HSE06 run on TiTa3Nb4 (P4/mmm) finished: density of states within about 0.2 eV of the Fermi level = 1.304 states/eV per atom
HSE06 run on ordered TaSi0.5Ge0.5 (Cmmm) finished: density of states within about 0.2 eV of the Fermi level = 0.322 states/eV per atom, mean Fermi velocity = 9.369 10⁵ m/s
r2SCAN+SOC run on Co3Ni (Pm-3m), at 4.5 GPa finished: density of states within about 0.2 eV of the Fermi level = 0.781 states/eV per atom, largest spin moment on one atom = 1.916 μB, largest orbital moment on one atom, in size = 0.070 μB
r2SCAN run on FeB-type TiSi, +1% biaxial strain in the (001) plane finished: density of states within about 0.2 eV of the Fermi level = 0.277 states/eV per atom, energy relative to the unstrained cell = 2.955 meV/atom, mean in-plane stress, positive in tension = 3.197 GPa
WC run on L21 TaNi2Ga finished: density of states within about 0.2 eV of the Fermi level = 0.551 states/eV per atom, mean Fermi velocity = 3.652 10⁵ m/s
mBEEF run on Co4CuAgAl2 (Cmmm), +3% biaxial strain in the (001) plane finished: density of states within about 0.2 eV of the Fermi level = 0.389 states/eV per atom, spin polarisation near the Fermi level = -10.11 %, largest spin moment on one atom = 1.598 μB
OFR2 run on NbRu5 (P-62m) finished: density of states within about 0.2 eV of the Fermi level = 1.002 states/eV per atom
HSE06 run on MoRuNiAl (F-43m), on the lattice of TiRuNiAl finished: density of states within about 0.2 eV of the Fermi level = 0.517 states/eV per atom, spin polarisation near the Fermi level = 14.02 %, largest spin moment on one atom = 1.287 μB
HSE06 run on MgLaZn2Ga (I-4m2) finished: density of states within about 0.2 eV of the Fermi level = 0.442 states/eV per atom
r2SCAN run on MnP-type PdSi (Pnma), -3.6% uniaxial strain along [001] finished: density of states within about 0.2 eV of the Fermi level = 0.246 states/eV per atom, energy relative to the unstrained cell = 7.588 meV/atom, uniaxial stress, positive in tension = -4.502 GPa
r2SCAN run on Tl4SbPBi2 (I-4), on the lattice of In4SbPBi2 finished: density of states within about 0.2 eV of the Fermi level = 0.104 states/eV per atom
PBEsol run on ordered Al0.5Ga0.5Pt (I4/mmm) finished: density of states within about 0.2 eV of the Fermi level = 0.383 states/eV per atom, mean Fermi velocity = 8.751 10⁵ m/s, Drude plasma energy (mean over directions) = 7.787 eV, resistivity times mean free path, ρλ (mean over directions) = 7.786 10⁻¹⁶ Ω m²
r2SCAN+rVV10 run on FeCu4S4 (I-42m), at 1.5 GPa finished: density of states within about 0.2 eV of the Fermi level = 0.304 states/eV per atom, spin polarisation near the Fermi level = 94.15 %, largest spin moment on one atom = 3.234 μB
PBEsol run on Cu2HgGeSTe2Se (Cm) finished: density of states within about 0.2 eV of the Fermi level = 0.101 states/eV per atom, shear modulus (Hill average) = 22.08 GPa, Young's modulus (Hill average) = 59.07 GPa, Poisson's ratio (Hill average) = 0.337, longitudinal speed of sound in a polycrystal = 3.716 km/s, transverse speed of sound in a polycrystal = 1.841 km/s
HSE06 run on SrZn3Al (I4mm) finished: density of states within about 0.2 eV of the Fermi level = 0.391 states/eV per atom
PBEsol run on MnAu2Ga (Fm-3m), +2.4% uniaxial strain along [110] finished: density of states within about 0.2 eV of the Fermi level = 0.400 states/eV per atom, mean Fermi velocity = 7.775 10⁵ m/s, spin polarisation near the Fermi level = -17.48 %, largest spin moment on one atom = 3.843 μB
LDA run on Ba3Zn2 (P-3m1) finished: density of states within about 0.2 eV of the Fermi level = 1.206 states/eV per atom
HSE06 run on LaFe2Ge2 (I4/mmm), +1.6% uniaxial strain along [100], other dimensions held finished: density of states within about 0.2 eV of the Fermi level = 0.324 states/eV per atom, energy relative to the unstrained cell = 3.494 meV/atom, uniaxial stress, positive in tension = 4.089 GPa
r2SCAN+SOC run on ZrTaZn (Imma) finished: density of states within about 0.2 eV of the Fermi level = 0.888 states/eV per atom
HSE06 run on Rh3PtAl4 (Pmmm), at 3 GPa finished: density of states within about 0.2 eV of the Fermi level = 0.177 states/eV per atom
PBEsol+SOC run on Sr2RuRhGe2 (P-4m2) finished: density of states within about 0.2 eV of the Fermi level = 0.572 states/eV per atom
BLYP run on PdF3 (R-3c) finished: density of states within about 0.2 eV of the Fermi level = 0.770 states/eV per atom
LDA run on MgLa2Al (Fm-3m), on the lattice of MgY2Al finished: density of states within about 0.2 eV of the Fermi level = 0.661 states/eV per atom, mean Fermi velocity = 3.998 10⁵ m/s
r2SCAN run on TiRhNi2 (I4/mmm), on the lattice of TiRhCu2 finished: density of states within about 0.2 eV of the Fermi level = 0.650 states/eV per atom, mean Fermi velocity = 2.702 10⁵ m/s, spin polarisation near the Fermi level = -51.03 %, largest spin moment on one atom = 0.589 μB
TPSS run on beta-Sn (I41/amd), -1.5% uniaxial strain along [110] finished: density of states within about 0.2 eV of the Fermi level = 0.476 states/eV per atom, mean Fermi velocity = 12.69 10⁵ m/s
LDA run on Y2AuO2 (I4/mmm) finished: density of states within about 0.2 eV of the Fermi level = 0.185 states/eV per atom
r2SCAN+D4 run on Si3C2 (Cm), -0.8% biaxial strain in the (001) plane finished: density of states within about 0.2 eV of the Fermi level = 0.130 states/eV per atom
mBEEF run on RuRh2Pt (I-4m2), +1.5% uniaxial strain along [001], other dimensions held finished: density of states within about 0.2 eV of the Fermi level = 1.123 states/eV per atom, mean Fermi velocity = 4.661 10⁵ m/s, energy relative to the unstrained cell = 3.833 meV/atom, uniaxial stress, positive in tension = 6.844 GPa
BLYP run on ZrAgAl (P-6m2), -0.75% uniaxial strain along [0001] finished: density of states within about 0.2 eV of the Fermi level = 0.743 states/eV per atom, mean Fermi velocity = 3.328 10⁵ m/s, energy relative to the unstrained cell = 0.205 meV/atom, uniaxial stress, positive in tension = -0.538 GPa
r2SCAN run on Lu4Ir2AgAuC2 (I4/mmm) finished: density of states within about 0.2 eV of the Fermi level = 0.245 states/eV per atom
PBEsol run on Mg3CuNi2In3 (P-62m) finished: density of states within about 0.2 eV of the Fermi level = 0.330 states/eV per atom, shear modulus (Hill average) = 35.01 GPa, Young's modulus (Hill average) = 91.96 GPa, elastic constant C11 = 136.4 GPa, elastic constant C12 = 57.04 GPa, elastic constant C13 = 68.82 GPa
HISS run on Mg3In (P63/mmc) finished: density of states within about 0.2 eV of the Fermi level = 0.382 states/eV per atom